Crystal & Symmetry & Functional & Volume-normalised absorption cross-section of a small spherical particle in water over 400–700 nm [μm²/μm³] & Volume-normalised absorption cross-section of a small spherical particle in water over 700–1350 nm [μm²/μm³] \\
\hline
tetragonal Pd$_2$AuBi$_2$ & P4/mbm, no. 127 & r2SCAN meta-GGA & 13 & 3.9 \\
tetragonal Sc$_6$InBi & P4/mmm, no. 123 & r2SCAN meta-GGA & 18 & 7.8 \\
orthorhombic Mg$_2$HfZn$_6$ & Immm, no. 71 & r2SCAN meta-GGA & 12 & 3.1 \\
cubic MnRuRhSn & F$\bar{4}$3m, no. 216 & r2SCAN meta-GGA & 11 & 5.9 \\
monoclinic Y$_4$SbTe$_2$Se & P2/m, no. 10 & r2SCAN+rVV10 & 17 & 18 \\
rhombohedral Ca$_2$Pt$_3$As & R$\bar{3}$m, no. 166 & r2SCAN meta-GGA & 21 & 4.8 \\
tetragonal Zr$_{12}$InSn$_3$ & P4/mmm, no. 123 & r2SCAN meta-GGA & 16 & 4.6 \\
monoclinic Ca$_2$AlSi & P2$_1$/m, no. 11 & r2SCAN meta-GGA & 16 & 5.5 \\